{"compound": "Heusler SnNi2Sc", "space_group": "Fm-3m", "method": "PBEsol + Boltzmann transport with electron-phonon scattering", "remark": "the same calculation in r2SCAN missed its lab check on Hall coefficients for a constant mean free path", "ordinary R_H (295 K, B → 0) [×10⁻¹⁰ m³/C]": 4.49, "phonon-limited μ_H(295 K) [cm2/V·s]": 11}
{"compound": "Sr2Pt2Cd", "space_group": "Immm", "system": "r2SCAN structure, axes a < b < c", "method": "LAK + Boltzmann transport with a constant mean free path", "remark": "the same calculation in r2SCAN missed its lab check; a component's sign depends on the scattering that is assumed", "normal Hall coefficient at 295 K (low field along a, negative for n-type conduction) [×10⁻¹⁰ m³/C]": -0.267, "ordinary Hall coefficient R_0 at 295 K in a weak field parallel to b (negative for electron-like carriers) [×10⁻¹⁰ m³/C]": -1.62, "R_H (ordinary, B → 0, B ∥ c, T = 295 K, negative if electron-like) [×10⁻¹⁰ m³/C]": -0.796, "direction-averaged initial slope dρ_H/dB of the ordinary Hall resistivity at 295 K (negative if electron-like) [×10⁻¹⁰ m³/C]": -0.896}